Relaxed structures from a DFT study of Mn on Ge's site at the 30° Shockley partial in Ge (Fd-3m)

They can include metastable forms and reference structures, such as a clean host or a free molecule. Learned potentials proposed many of the starting structures, and made any amorphous part.

The defect in the dipole's cell (Ge575Mn, charge +1, net moment 4 μB), relaxed in r2SCAN:
576
Lattice="21.4749 -19.7064 0.976 20.3655 19.7064 -0.8394 0 0 16.0607" pbc="T T T"
Ge 12.51 9.428 -0.352
Ge 28.77 10.253 -0.277
Ge 17.22 6.146 -0.171
Ge 26.494 6.96 -0.189
Ge 19.521 9.418 -0.155
Ge 26.47 9.412 -0.199
Ge 14.849 10.24 -0.225
Ge 21.841 10.233 -0.15
Ge 14.869 12.712 -0.208
Ge 21.943 2.86 -0.059
Ge 17.277 3.686 -0.1
Ge 24.247 3.683 -0.083
Ge 24.187 6.139 -0.14
Ge 19.543 6.957 -0.141
Ge 21.849 12.694 -0.118
Ge 17.211 13.52 -0.129
Ge 24.164 13.514 -0.146
Ge 24.204 15.972 -0.075
Ge 17.278 15.985 -0.036
Ge 19.617 16.807 -0.025
Ge 15.197 0.405 0.069
Ge 22.047 0.402 0.058
Ge 26.893 -2.869 0.25
Ge 12.932 -0.428 0.152
Ge 31.665 -3.553 0.295
Ge 12.968 -2.9 0.287
Ge 10.745 -6.301 0.463
Ge 31.635 -6.047 0.482
Ge 10.738 -3.894 0.459
Ge 8.407 -7.021 0.584
Ge 6.139 -2.892 0.7
Mn 33.989 -2.792 0.848
Ge 6.204 -0.407 0.876
Ge 3.947 0.432 0.98
Ge 41.29 -0.427 1.122
Ge 39 0.412 1.19
Ge 4.233 2.89 1.209
Ge 6.602 3.693 1.28
Ge 6.651 6.162 1.366
Ge 34.564 3.766 1.525
Ge 34.289 -0.443 1.552
Ge 34.587 6.205 1.559
Ge 8.999 6.952 1.572
Ge 11.349 10.305 1.617
Ge 11.432 2.813 1.749
Ge 32.256 3.009 1.744
Ge 13.708 6.14 1.736
Ge 29.959 7.011 1.682
Ge 29.942 9.45 1.7
Ge 9.598 -0.651 1.792
Ge 13.752 3.673 1.825
Ge 27.667 6.153 1.807
Ge 16.036 6.96 1.819
Ge 16.024 9.426 1.794
Ge 18.353 10.238 1.847
Ge 25.311 10.227 1.817
Ge 25.31 12.679 1.843
Ge 18.456 2.863 1.931
Ge 25.421 2.864 1.923
Ge 20.77 3.679 1.937
Ge 27.716 3.697 1.862
Ge 20.711 6.137 1.877
Ge 23.024 6.953 1.868
Ge 22.999 9.41 1.854
Ge 18.37 12.702 1.88
Ge 20.696 13.519 1.898
Ge 30.125 -0.397 2.019
Ge 25.559 0.406 2.012
Ge 20.752 15.98 1.981
Ge 23.073 16.808 1.955
Ge 16.285 -0.419 2.13
Ge 23.257 -0.417 2.054
Ge 11.746 0.386 2.132
Ge 18.586 0.407 2.087
Ge 18.763 -16.819 2.211
Ge 21.084 -15.987 2.182
Ge 21.07 -3.689 2.204
Ge 16.421 -2.876 2.224
Ge 23.383 -2.873 2.205
Ge 21.14 -13.527 2.259
Ge 16.527 -12.688 2.321
Ge 23.466 -12.708 2.268
Ge 16.527 -10.236 2.342
Ge 23.484 -10.244 2.298
Ge 18.839 -9.42 2.299
Ge 25.813 -9.43 2.339
Ge 18.815 -6.964 2.281
Ge 25.804 -6.965 2.314
Ge 21.129 -6.147 2.266
Ge 14.127 -3.71 2.292
Ge 28.108 -3.676 2.295
Ge 30.45 -2.836 2.308
Ge 14.172 -6.165 2.351
Ge 28.135 -6.143 2.384
Ge 9.579 -3.007 2.433
Ge 32.258 0.666 2.414
Ge 30.498 -10.265 2.496
Ge 11.896 -9.461 2.465
Ge 11.881 -7.021 2.483
Ge 32.844 -6.903 2.523
Ge 7.252 -6.216 2.611
Ge 35.188 -6.07 2.737
Ge 7.275 -3.777 2.654
Ge 35.314 -3.562 2.803
Ge 7.577 0.38 2.801
Ge 37.666 -2.881 2.99
Ge 2.832 -0.425 2.98
Ge 0.547 0.418 3.048
Ge 37.902 -0.421 3.207
Ge 7.8 2.828 3.27
Ge 35.657 0.469 3.357
Ge 35.711 2.933 3.499
Ge 10.175 6.089 3.615
Ge 33.431 7.012 3.585
Ge 10.171 3.591 3.681
Ge 31.099 3.893 3.715
Ge 31.092 6.299 3.706
Ge 12.508 6.952 3.712
Ge 12.51 9.441 3.655
Ge 28.787 10.237 3.738
Ge 17.214 6.141 3.843
Ge 26.506 6.966 3.823
Ge 26.476 9.418 3.815
Ge 14.844 10.264 3.778
Ge 14.859 12.748 3.788
Ge 14.946 2.856 3.877
Ge 28.874 2.885 3.869
Ge 17.269 3.678 3.916
Ge 24.256 3.681 3.928
Ge 24.199 6.139 3.873
Ge 19.537 6.955 3.874
Ge 19.52 9.417 3.857
Ge 21.841 10.234 3.863
Ge 21.856 12.696 3.894
Ge 17.209 13.524 3.889
Ge 24.175 13.515 3.867
Ge 24.225 15.976 3.935
Ge 28.917 0.412 3.991
Ge 21.951 2.862 3.954
Ge 17.305 15.984 4.013
Ge 19.629 16.811 4.016
Ge 19.796 -0.414 4.082
Ge 26.649 -0.416 4.071
Ge 15.072 0.402 4.118
Ge 22.096 0.405 4.059
Ge 22.22 -16.816 4.184
Ge 17.649 -15.964 4.246
Ge 24.559 -15.985 4.199
Ge 17.594 -3.695 4.231
Ge 24.569 -3.693 4.233
Ge 19.898 -2.872 4.2
Ge 12.764 -0.454 4.23
Ge 17.681 -13.51 4.311
Ge 24.623 -13.522 4.279
Ge 19.994 -12.695 4.276
Ge 26.962 -12.71 4.339
Ge 20 -10.237 4.304
Ge 22.319 -9.423 4.302
Ge 15.346 -6.971 4.346
Ge 22.298 -6.963 4.283
Ge 17.652 -6.15 4.29
Ge 24.621 -6.152 4.306
Ge 12.968 -2.902 4.308
Ge 26.889 -2.864 4.263
Ge 13.068 -10.262 4.442
Ge 26.991 -10.239 4.36
Ge 15.368 -9.423 4.359
Ge 29.344 -6.938 4.42
Ge 31.713 -3.582 4.42
Ge 29.33 -9.423 4.476
Ge 10.698 -6.173 4.487
Ge 31.683 -6.077 4.509
Ge 10.68 -3.709 4.491
Ge 8.404 -7.02 4.601
Ge 6.184 -2.923 4.706
Ge 34.116 -2.843 4.844
Ge 6.401 -0.456 4.822
Ge 4.098 0.41 4.944
Ge 32.308 0.654 4.969
Ge 41.239 -0.423 5.186
Ge 4.255 2.879 5.212
Ge 34.447 -0.413 5.301
Ge 38.954 0.425 5.27
Ge 6.615 3.683 5.275
Ge 6.658 6.154 5.37
Ge 34.584 3.797 5.517
Ge 32.289 3.004 5.628
Ge 34.592 6.228 5.575
Ge 9.003 6.945 5.582
Ge 11.346 10.28 5.639
Ge 29.941 9.456 5.744
Ge 11.4 2.796 5.778
Ge 13.734 3.657 5.844
Ge 13.696 6.131 5.753
Ge 27.661 6.157 5.83
Ge 16.027 6.956 5.829
Ge 29.953 7.02 5.752
Ge 16.018 9.428 5.798
Ge 25.31 10.224 5.832
Ge 30.261 -0.364 5.932
Ge 18.461 2.862 5.941
Ge 25.415 2.866 5.947
Ge 20.773 3.68 5.948
Ge 27.708 3.701 5.871
Ge 20.713 6.138 5.887
Ge 23.026 6.953 5.878
Ge 22.999 9.409 5.867
Ge 18.352 10.231 5.86
Ge 18.374 12.694 5.891
Ge 25.306 12.675 5.864
Ge 20.702 13.515 5.909
Ge 20.776 15.975 5.999
Ge 23.095 16.809 5.968
Ge 16.322 -0.42 6.094
Ge 23.229 -0.418 6.101
Ge 18.614 0.406 6.066
Ge 25.521 0.409 6.076
Ge 18.761 -16.809 6.242
Ge 21.084 -15.98 6.208
Ge 21.069 -3.689 6.221
Ge 16.423 -2.878 6.229
Ge 23.381 -2.873 6.22
Ge 21.14 -13.52 6.278
Ge 16.535 -12.679 6.332
Ge 23.465 -12.699 6.287
Ge 23.487 -10.236 6.314
Ge 18.841 -9.416 6.317
Ge 18.814 -6.961 6.302
Ge 25.813 -6.956 6.328
Ge 21.127 -6.147 6.285
Ge 14.132 -3.713 6.312
Ge 28.116 -3.658 6.306
Ge 11.572 0.36 6.254
Ge 16.53 -10.23 6.358
Ge 25.817 -9.422 6.356
Ge 11.884 -7.026 6.447
Ge 14.178 -6.169 6.358
Ge 28.145 -6.13 6.398
Ge 30.455 -2.803 6.357
Ge 30.495 -10.275 6.512
Ge 11.896 -9.464 6.454
Ge 32.837 -6.939 6.565
Ge 7.245 -6.222 6.633
Ge 9.547 -2.998 6.582
Ge 7.252 -3.784 6.704
Ge 35.182 -6.151 6.784
Ge 35.226 -3.68 6.895
Ge 2.905 -0.423 6.941
Ge 7.39 0.416 6.925
Ge 37.589 -2.884 6.983
Ge 0.618 0.419 7.024
Ge 9.528 -0.645 7.255
Ge 37.745 -0.414 7.255
Ge 7.762 2.849 7.304
Ge 35.439 0.449 7.398
Ge 35.656 2.915 7.505
Ge 10.164 6.088 7.636
Ge 33.432 7.017 7.604
Ge 10.151 3.594 7.703
Ge 31.157 3.707 7.714
Ge 31.137 6.168 7.714
Ge 12.502 6.941 7.731
Ge 12.51 9.425 7.676
Ge 26.493 6.961 7.841
Ge 26.47 9.413 7.831
Ge 14.849 10.234 7.798
Ge 28.77 10.254 7.756
Ge 14.875 12.705 7.817
Ge 14.96 2.855 7.887
Ge 28.869 2.892 7.878
Ge 17.277 3.683 7.925
Ge 24.245 3.684 7.945
Ge 17.221 6.143 7.85
Ge 24.187 6.14 7.89
Ge 19.543 6.955 7.888
Ge 19.522 9.416 7.873
Ge 21.842 10.231 7.879
Ge 21.85 12.692 7.912
Ge 17.215 13.514 7.899
Ge 24.165 13.513 7.885
Ge 29.073 0.444 7.954
Ge 21.941 2.861 7.97
Ge 17.278 15.977 7.997
Ge 24.21 15.971 7.961
Ge 19.619 16.806 8.012
Ge 19.745 -0.415 8.11
Ge 26.765 -0.41 8.057
Ge 15.197 0.405 8.098
Ge 22.044 0.404 8.085
Ge 22.239 -16.815 8.195
Ge 24.574 -15.987 8.205
Ge 17.583 -3.692 8.246
Ge 24.571 -3.687 8.244
Ge 19.885 -2.872 8.213
Ge 12.932 -0.428 8.181
Ge 17.614 -15.982 8.267
Ge 17.664 -13.522 8.329
Ge 24.63 -13.525 8.288
Ge 19.982 -12.704 8.294
Ge 26.969 -12.72 8.349
Ge 19.997 -10.243 8.32
Ge 22.317 -9.425 8.318
Ge 22.302 -6.964 8.297
Ge 17.64 -6.149 8.307
Ge 24.625 -6.149 8.319
Ge 12.968 -2.9 8.317
Ge 26.896 -2.865 8.276
Ge 26.99 -10.247 8.374
Ge 15.362 -9.428 8.377
Ge 15.333 -6.976 8.365
Ge 29.331 -6.945 8.44
Ge 13.05 -10.243 8.462
Ge 29.326 -9.43 8.492
Ge 10.746 -6.302 8.495
Ge 31.666 -6.089 8.536
Ge 10.739 -3.895 8.49
Ge 31.667 -3.592 8.466
Ge 8.408 -7.02 8.616
Ge 6.143 -2.893 8.734
Ge 34.038 -2.837 8.902
Ge 6.205 -0.408 8.908
Ge 3.948 0.43 9.013
Ge 41.292 -0.427 9.152
Ge 39.004 0.413 9.225
Ge 4.233 2.888 9.241
Ge 6.601 3.689 9.311
Ge 34.267 -0.397 9.413
Ge 6.647 6.156 9.397
Ge 34.565 3.761 9.556
Ge 34.585 6.202 9.591
Ge 8.995 6.941 9.603
Ge 29.957 7.012 9.717
Ge 29.941 9.451 9.734
Ge 11.344 10.268 9.656
Ge 9.598 -0.652 9.823
Ge 11.431 2.811 9.778
Ge 32.259 2.991 9.768
Ge 13.707 6.136 9.765
Ge 27.665 6.156 9.838
Ge 16.039 6.947 9.842
Ge 16.029 9.408 9.814
Ge 25.311 10.226 9.848
Ge 13.751 3.67 9.855
Ge 27.71 3.701 9.892
Ge 20.709 6.137 9.907
Ge 23.024 6.953 9.898
Ge 22.999 9.409 9.885
Ge 18.353 10.232 9.876
Ge 18.371 12.697 9.911
Ge 25.311 12.678 9.874
Ge 20.696 13.515 9.928
Ge 30.093 -0.396 10.048
Ge 25.548 0.41 10.041
Ge 18.455 2.864 9.96
Ge 25.416 2.867 9.953
Ge 20.769 3.678 9.967
Ge 20.749 15.976 10.015
Ge 23.072 16.807 9.988
Ge 23.248 -0.417 10.082
Ge 18.586 0.407 10.116
Ge 18.764 -16.82 10.245
Ge 21.085 -15.988 10.215
Ge 21.061 -3.69 10.228
Ge 23.371 -2.874 10.225
Ge 16.285 -0.418 10.16
Ge 11.747 0.385 10.162
Ge 21.14 -13.528 10.29
Ge 23.465 -12.71 10.299
Ge 23.482 -10.247 10.328
Ge 18.837 -9.422 10.329
Ge 18.813 -6.965 10.311
Ge 25.799 -6.969 10.344
Ge 21.126 -6.149 10.295
Ge 14.127 -3.71 10.323
Ge 28.081 -3.682 10.328
Ge 16.421 -2.876 10.254
Ge 16.526 -12.691 10.354
Ge 16.526 -10.239 10.374
Ge 25.811 -9.433 10.37
Ge 14.172 -6.165 10.382
Ge 28.127 -6.148 10.42
Ge 30.404 -2.827 10.402
Ge 32.244 0.633 10.41
Ge 30.49 -10.279 10.53
Ge 11.896 -9.461 10.5
Ge 11.881 -7.021 10.517
Ge 9.582 -3.008 10.464
Ge 32.837 -6.953 10.583
Ge 7.252 -6.216 10.642
Ge 7.278 -3.777 10.687
Ge 35.188 -6.173 10.792
Ge 7.578 0.377 10.833
Ge 35.227 -3.706 10.895
Ge 37.599 -2.908 10.99
Ge 2.829 -0.427 11.012
Ge 0.541 0.413 11.082
Ge 37.888 -0.45 11.224
Ge 7.799 2.824 11.301
Ge 35.626 0.375 11.357
Ge 35.695 2.865 11.511
Ge 10.172 6.079 11.647
Ge 33.431 7.001 11.619
Ge 10.17 3.584 11.712
Ge 31.101 3.874 11.741
Ge 31.093 6.283 11.735
Ge 12.506 6.935 11.745
Ge 12.509 9.418 11.695
Ge 26.475 9.419 11.846
Ge 14.852 10.212 11.806
Ge 28.786 10.239 11.77
Ge 14.878 12.672 11.82
Ge 14.946 2.855 11.908
Ge 28.866 2.888 11.896
Ge 17.269 3.678 11.948
Ge 17.213 6.14 11.875
Ge 24.197 6.139 11.904
Ge 19.537 6.954 11.905
Ge 26.504 6.966 11.854
Ge 19.52 9.416 11.889
Ge 21.84 10.233 11.894
Ge 21.856 12.694 11.925
Ge 17.205 13.509 11.921
Ge 24.174 13.513 11.897
Ge 28.9 0.418 12.024
Ge 21.949 2.862 11.985
Ge 24.254 3.681 11.96
Ge 17.252 15.972 12.033
Ge 24.226 15.974 11.966
Ge 19.595 16.802 12.037
Ge 19.794 -0.413 12.114
Ge 26.634 -0.416 12.098
Ge 15.073 0.402 12.149
Ge 22.094 0.405 12.091
Ge 22.216 -16.821 12.217
Ge 24.555 -15.989 12.231
Ge 19.897 -2.871 12.23
Ge 17.629 -15.993 12.277
Ge 17.67 -13.532 12.342
Ge 24.619 -13.527 12.31
Ge 19.984 -12.708 12.306
Ge 19.993 -10.247 12.334
Ge 22.312 -9.431 12.331
Ge 22.29 -6.971 12.312
Ge 17.651 -6.152 12.321
Ge 24.61 -6.158 12.334
Ge 17.594 -3.695 12.261
Ge 24.538 -3.699 12.253
Ge 12.97 -2.902 12.34
Ge 26.843 -2.868 12.28
Ge 12.764 -0.453 12.261
Ge 26.958 -12.716 12.37
Ge 26.984 -10.247 12.391
Ge 15.367 -9.426 12.391
Ge 15.345 -6.974 12.377
Ge 13.068 -10.271 12.476
Ge 29.322 -9.435 12.509
Ge 29.331 -6.952 12.454
Ge 10.698 -6.172 12.519
Ge 10.682 -3.709 12.523
Ge 31.673 -3.605 12.476
Ge 8.404 -7.02 12.633
Ge 31.669 -6.1 12.552
Ge 6.184 -2.923 12.736
Ge 34.074 -2.898 12.923
Ge 6.4 -0.457 12.853
Ge 4.096 0.408 12.975
Ge 32.309 0.607 12.981
Ge 41.221 -0.433 13.214
Ge 4.253 2.876 13.243
Ge 34.444 -0.465 13.343
Ge 38.927 0.398 13.303
Ge 6.613 3.679 13.306
Ge 6.654 6.148 13.401
Ge 34.584 3.749 13.542
Ge 34.593 6.193 13.604
Ge 8.998 6.936 13.613
Ge 32.286 2.966 13.65
Ge 11.337 10.265 13.671
Ge 11.4 2.795 13.81
Ge 13.696 6.127 13.788
Ge 29.954 7.015 13.779
Ge 16.021 9.417 13.84
Ge 29.942 9.453 13.773
Ge 30.242 -0.386 13.948
Ge 13.734 3.654 13.877
Ge 27.708 3.701 13.904
Ge 20.712 6.138 13.919
Ge 27.661 6.156 13.86
Ge 16.029 6.95 13.866
Ge 23.026 6.953 13.909
Ge 22.997 9.409 13.898
Ge 18.352 10.23 13.892
Ge 25.309 10.223 13.864
Ge 18.373 12.694 13.926
Ge 25.305 12.674 13.895
Ge 20.699 13.514 13.939
Ge 18.461 2.864 13.974
Ge 25.415 2.865 13.978
Ge 20.773 3.68 13.98
Ge 20.762 15.974 14.019
Ge 23.085 16.808 13.991
Ge 16.323 -0.42 14.126
Ge 23.228 -0.419 14.133
Ge 18.614 0.408 14.099
Ge 25.521 0.408 14.11
Ge 21.069 -15.992 14.239
Ge 18.746 -16.832 14.273
Ge 21.131 -13.531 14.309
Ge 23.456 -12.708 14.317
Ge 23.478 -10.246 14.343
Ge 18.838 -9.423 14.347
Ge 18.811 -6.966 14.332
Ge 21.125 -6.15 14.315
Ge 14.133 -3.713 14.343
Ge 21.065 -3.691 14.252
Ge 28.045 -3.677 14.309
Ge 16.426 -2.877 14.261
Ge 23.377 -2.875 14.253
Ge 11.572 0.36 14.285
Ge 16.529 -12.693 14.362
Ge 16.526 -10.24 14.388
Ge 25.808 -9.433 14.386
Ge 25.798 -6.968 14.356
Ge 14.178 -6.169 14.389
Ge 28.125 -6.144 14.426
Ge 30.353 -2.829 14.365
Ge 30.488 -10.287 14.544
Ge 11.896 -9.465 14.484
Ge 11.885 -7.027 14.477
Ge 32.827 -6.961 14.606
Ge 9.547 -2.997 14.612
Ge 7.244 -6.221 14.663
Ge 7.252 -3.784 14.735
Ge 35.191 -6.218 14.783
Ge 35.161 -3.788 14.966
Ge 37.531 -2.921 15.02
Ge 2.899 -0.424 14.969
Ge 7.39 0.417 14.955
Ge 0.609 0.414 15.05
Ge 9.527 -0.645 15.285
Ge 37.723 -0.447 15.293
Ge 7.763 2.849 15.335
Ge 35.408 0.378 15.488
Ge 35.641 2.87 15.545
Ge 33.435 7.008 15.628
Ge 10.152 3.595 15.735
Ge 31.161 3.697 15.739
Ge 10.165 6.088 15.667
Ge 31.14 6.161 15.739
Ge 12.502 6.944 15.764
Ge 14.961 2.855 15.92
Ge 28.872 2.887 15.907
Ge 29.089 0.44 15.989
Ge 19.747 -0.416 16.142
Ge 26.776 -0.414 16.087
Ge 22.233 -16.82 16.223
Ge 24.569 -15.991 16.233
Ge 19.889 -2.873 16.248
Ge 17.596 -16 16.297
Ge 24.625 -13.53 16.318
Ge 19.976 -12.712 16.324
Ge 19.994 -10.249 16.35
Ge 22.314 -9.429 16.348
Ge 22.299 -6.967 16.328
Ge 17.641 -6.151 16.338
Ge 17.586 -3.692 16.279
Ge 24.569 -3.689 16.279
Ge 17.656 -13.535 16.36
Ge 26.964 -12.725 16.379
Ge 26.984 -10.254 16.404
Ge 15.362 -9.43 16.406
Ge 15.334 -6.977 16.395
Ge 24.623 -6.151 16.35
Ge 13.051 -10.249 16.488
Ge 29.318 -9.436 16.52
Ge 29.324 -6.955 16.462
